DD-PBE0 on HSE06 geometries predicts that a substitutional magnesium impurity at the boron site in hexagonal boron nitride (at the measured lattice, charge 0, spin 1/2, about C1 symmetry, nucleus: B with 3 N at 1.39 to 1.47 Å, 3.02 Å from the atom with the most spin) has an isotropic ¹¹B hyperfine coupling constant of -6.08 MHz, a b(¹¹B) (A∥ = a + 2b) of 1.09 MHz, an e²qQ/h for ¹¹B of 3.78 MHz and a spin-up minus spin-down electron count in the atom's Voronoi cell of -0.001 electrons.